Q: What does HSEsol give for the (010) surface of Ti₂WCo₃Ge₃ in Amm2, no. 38 (15.7 Å slab) (remark: doubtful: it includes the strain energy of another functional's geometry)?
A: The surface energy σ is 2.09 J/m2.

Q: What does DFT (LDA) give for the (010) surface of Hf₂CoAu in P2₁/m, no. 11 (8.3 Å slab) (remark: doubtful: it includes the strain energy of another functional's geometry)?
A: The surface energy σ is 2.40 J/m2.

Q: What does r2SCAN+D3(BJ)-ATM give for the (010) surface of MgLa₂PtO₆ in P2₁/c, no. 14 (5.6 Å slab)?
A: The surface energy σ is 1.74 J/m2.

Task: estimate the MACE-MPA-0 (machine-learned potential) result for the (100) surface of Co₂AgCu in I4/mmm, no. 139 (5.3 Å slab).
Answer: surface energy σ 1.36 J/m2

Q: What does DFT (LDA) give for the (110) surface of IrNi₃CuAl₅ in P4mm, no. 99 (8.2 Å slab) (remark: doubtful: it includes the strain energy of another functional's geometry)?
A: The surface energy σ is 2.04 J/m2.

Task: estimate the DFT-HSE06 result for the (001) surface of V3Cu2 in I4/mmm (6.9 Å film) (remark: doubtful: it includes the strain energy of another functional's geometry).
Answer: surface energy σ 2.08 J/m2

Q: What does r2SCAN+rVV10 give for the (010) surface of FeP4 in C2221 (10.1 Å film)?
A: The surface energy σ is 2.12 J/m2.

Task: estimate the r2SCAN+D3(BJ)-ATM result for the (0001) surface of Ag₃ZnIn₃ in P6₃/mmc, no. 194 (6.7 Å slab).
Answer: surface energy σ 0.94 J/m2

Task: estimate the BLYP result for the (112̄0) surface of Ti₂TaNbC₃ in R3m, no. 160 (4.6 Å slab) (remark: doubtful: it includes the strain energy of another functional's geometry).
Answer: surface energy σ 2.74 J/m2

Q: What does DFT-PBEsol give for the (112̄0) surface of BaMgAuZn in R3m, no. 160 (7.0 Å slab)?
A: The surface energy σ is 0.72 J/m2.

Q: What does DFT-HSE06 give for the (010) surface of NiV₂O₆ in Amm2, no. 38 (10.7 Å slab)?
A: The surface energy σ is 0.47 J/m2.

Q: What does DFT-PBEsol give for the (100) surface of Ba2YO3F in P4/nmm (4.3 Å film)?
A: The surface energy σ is 0.58 J/m2.

Task: estimate the DFT-PBEsol result for the (112̄0) surface of Mg₂HgZn₂Se₅ in R3m, no. 160 (4.1 Å slab).
Answer: surface energy σ 0.30 J/m2

Q: What does DFT-PBEsol give for the (11-20) surface of Co3Cu in R-3m (6.1 Å film)?
A: The surface energy σ is 2.65 J/m2.

Q: What does DFT-PBEsol give for the (100) surface of TaW6 in I4/mmm (4.8 Å film)?
A: The surface energy σ is 4.26 J/m2.

Task: estimate the DFT-PBEsol result for the (001) surface of BaSnCuSe3 in P21/m (8.6 Å film) (remark: doubtful: the cells may differ in a second way, such as a distortion that only some of them made, so their differences needn't come from the stated change).
Answer: surface energy σ 0.34 J/m2

Task: estimate the r2SCAN+rVV10 result for the (110) surface of Zr₂Ni₂In in Cmmm, no. 65 (15.0 Å slab).
Answer: surface energy σ 2.28 J/m2

Q: What does WC give for the (001) surface of ScIrGa₂ in P2₁/m, no. 11 (9.6 Å slab) (remark: doubtful: it includes the strain energy of another functional's geometry)?
A: The surface energy σ is 1.28 J/m2.

Q: What does DFT-r2SCAN give for the (010) surface of Ca₂NiCuSn₄ in Amm2, no. 38 (10.9 Å slab)?
A: The surface energy σ is 0.74 J/m2.

Task: estimate the DFT-r2SCAN result for the (101) surface of Ta₅Nb₂ in I4/mmm, no. 139 (9.7 Å slab).
Answer: surface energy σ 2.69 J/m2

Q: What does DFT-r2SCAN give for the (110) surface of Hf₂TaMoSi₂ in Pmc2₁, no. 26 (9.7 Å slab)?
A: The surface energy σ is 2.98 J/m2.

Task: estimate the DFT-HSE06 result for the (100) surface of PtAl₃ in Pnma, no. 62 (6.8 Å slab) (remark: doubtful: it includes the strain energy of another functional's geometry).
Answer: surface energy σ 1.38 J/m2

Task: estimate the DFT-r2SCAN result for the (100) surface of IrRh₃ in I4/mmm, no. 139 (5.7 Å slab).
Answer: surface energy σ 2.76 J/m2

Q: What does rev-vdW-DF2 give for the (101) surface of Hf4ZnGa in P4/mcc (8.1 Å film) (remark: doubtful: it includes the strain energy of another functional's geometry)?
A: The surface energy σ is 1.96 J/m2.